First-principles data

Ti4NbN5 in C2/m, no. 12, O_N center (next to 2 Nb and 4 Ti), 1 in 15
functional: DFT (PBEsol)
density of states within about 0.4 eV of the Fermi level: 0.420 states/eV per atom